{"compound": "α-SeSn", "system": "ultrathin sheet, 1L", "method": "rev-vdW-DF2", "remark": "doubtful", "conduction-band effective mass [m0]": 0.12}
{"compound": "HfTiS2Se2", "space_group": "P2/m", "system": "As substituting for Se, 25% As", "method": "DFT (r2SCAN)", "electronic density of states near the Fermi level (within about 0.4 eV) [states/eV per atom]": 0.253}
{"compound": "O5Ta2(010) slab", "space_group": "Cmmm, orthorhombic", "system": "19.7 Å thick film", "method": "vdW-DF2", "valence band maximum below the vacuum level [eV]": 5.69}
{"compound": "Nb5V2", "space_group": "C2/m, monoclinic", "method": "DFT (PBEsol)", "shortest interatomic distance [Å]": 2.614}